According to r2SCAN, Sr2Ga3Al5 (space group P-4m2) has a resistivity–mean free path product along the worst axis of 76.2 ×10⁻¹⁶ Ω m².